{"compound": "NaNiSi2O6", "space_group": "C2/c", "method": "DFT (r2SCAN)", "largest atom-resolved magnetic moment [Bohr magnetons]": 1.99, "saturation magnetization [T]": 0.00, "magnetic energy difference ΔE = E_other − EFM (lowest-energy other order) [meV per magnetic atom]": -32}
{"compound": "CaBiO2Cl", "space_group": "P21/m", "method": "r²SCAN+rVV10", "bulk modulus B [GPa]": 53}
{"compound": "K3NaMgCl6", "space_group": "R-3c", "method": "r²SCAN+rVV10", "E_f [eV atom⁻¹]": -2.28}
{"compound": "PdPtCdTl", "space_group": "Cmcm", "method": "a learned potential, on a structure that the potential relaxed and DFT didn't", "volume after relaxation with a machine-learning interatomic potential instead of DFT [Å³/atom]": 17.88, "ΔEf with both energy and relaxation from an ML potential instead of DFT [eV atom⁻¹]": -0.263, "MLIP energy above competing phases (MLIP-relaxed structure, no DFT relaxation) [meV per atom]": 71}
{"compound": "Ga3BSe6", "space_group": "P31m", "system": "(10-10) surface", "method": "r²SCAN+rVV10", "surface energy [J/m2]": 0.55}
{"compound": "Al4Nb3O14", "space_group": "P3", "method": "DFT (r2SCAN)", "bulk modulus B [GPa]": 202}
{"compound": "Rb4Li4Cu2Ga2Se5S3", "space_group": "C2", "system": "(1 0 0) face", "method": "DFT (r2SCAN)", "surface energy [J/m2]": 0.50}
{"compound": "Li2ZnSe2", "space_group": "P42/nmc", "system": "(1 0 2) face", "method": "r²SCAN+rVV10", "ionization energy [eV]": 4.91}
{"compound": "ZnMo2O4", "space_group": "F-43m", "system": "no spin", "method": "DFT (r2SCAN)", "E_f [eV atom⁻¹]": -1.77}
{"compound": "Na2Li2Ru7Ga2Al6", "space_group": "Cmcm", "method": "r²SCAN+rVV10", "E_f [eV atom⁻¹]": -0.51}
{"compound": "CsSc3Zr2N6", "space_group": "P-3m1", "method": "DFT (r2SCAN)", "bulk modulus B [GPa]": 163}
{"compound": "Ca8Mn15BeP16", "space_group": "P3m1", "method": "DFT (r2SCAN)", "volume per atom [Å³/atom]": 19.3}
{"compound": "Na2ZnF4", "space_group": "Fd-3m", "method": "DFT (r2SCAN)", "bulk modulus B [GPa]": 59}
{"compound": "La3Fe5O12 garnet", "method": "r²SCAN+U", "theoretical density [g/cm³]": 5.66, "decomposition energy ΔEd (compound minus competing phases) [meV per atom]": 17}
{"compound": "AgCuCdSiSe4", "space_group": "I-4", "method": "hybrid DFT (HSE06)", "calculated minimum vertical gap between the valence and conduction bands [eV]": 1.69}
{"compound": "K2HgAs6O15", "space_group": "P3", "method": "r²SCAN+rVV10", "magnetic moment [μB/atom]": 0.00}
{"compound": "Ac3FeAl2O9", "space_group": "P-3m1", "method": "r²SCAN+U", "volume per atom [Å³/atom]": 11.9}
{"compound": "BeReON2H", "space_group": "R3m", "method": "r²SCAN+rVV10", "E_f [eV atom⁻¹]": -1.17}
{"compound": "palmierite-type Ba3Nb2O8", "method": "r²SCAN+rVV10", "elastic shear modulus [GPa]": 29, "Young's modulus E [GPa]": 79}
{"compound": "MgPdTeO6", "space_group": "P42nm", "method": "NEVPT2", "Ni²⁺ ³A_2 → ³T_2 transition energy [eV]": 1.25, "³T1(F) crystal-field transition energy of divalent nickel [eV]": 2.11, "E(³T_1(P)) of Ni²⁺ [eV]": 3.67}
{"compound": "CaPd4Al", "space_group": "P4/mmm", "method": "DFT (r2SCAN)", "E_f [eV atom⁻¹]": -0.74}
{"compound": "(CO2)(SO2F2)", "space_group": "P-421m", "method": "hybrid DFT (HSE06)", "calculated band gap [eV]": 7.08}
{"compound": "Ti3TaOs5Ge", "space_group": "P21/m", "system": "(2 2 1) face", "method": "DFT (r2SCAN)", "surface energy [J/m2]": 2.63}
{"compound": "BaIr4Al5", "space_group": "P4/nmm", "method": "r²SCAN+rVV10", "volume per atom [Å³/atom]": 18.8}